1. Mo(Se0.25S0.75)2 (space group P6_3/mmc), random alloy: r²SCAN+rVV10 energy of formation -0.93 eV/atom
2. Mg0.625Ag0.375Te (space group P6_3mc), random alloy: r²SCAN+rVV10 energy of formation -0.54 eV/atom
3. monoclinic Ba6RhN2 (space group C2/m): r²SCAN+rVV10 energy of formation -0.47 eV/atom
4. MgTi5O10 (space group P21/m): r2SCAN energy of formation -3.26 eV/atom
5. Nb3Te3Se (space group P6_3/m), random alloy: r²SCAN+rVV10 energy of formation -0.66 eV/atom
6. rhombohedral BiSiSe3 (space group R-3): r²SCAN+rVV10 energy of formation -0.48 eV/atom
7. Pt0.619W0.381Se2 (space group P-3m1), random alloy: r²SCAN+rVV10 energy of formation -0.40 eV/atom
8. rhombohedral MgSnO3 (space group R3c): r2SCAN energy of formation -2.31 eV/atom